Calculated properties

## monoclinic ordered Mg$_{0.5}$Cd$_{0.25}$Hg$_{0.25}$Te (space group Cm, #8), biaxially strained by +1% in the (010) plane
GLLB-SC results
hole effective mass (harmonic mean over directions): 0.303 m_0

## pyrochlore indium disilicate, with the lattice vectors of In$_2$Ge$_2$O$_7$
GGA-PBE results
electron effective mass: 0.20 m_0

## monoclinic WNbAs2P2 (space group Cm, no. 8), uniaxial strain ∥ [001]: -1.5%
r²SCAN results
density of states within about 0.2 eV of the Fermi energy: 0.423 states/eV per atom
total energy per atom referenced to zero strain: 2.591 meV atom⁻¹
uniaxial stress (tension positive): -3.320 GPa

## hcp aluminum (space group P6$_3$/mmc, #194), +1.5% shear deformation between [1$\bar{1}$00] and [11$\bar{2}$0]
PET-OMAD-S (machine-learned potential) results
min. optical phonon freq. at Γ (imag. as negative): 133.6 cm^-1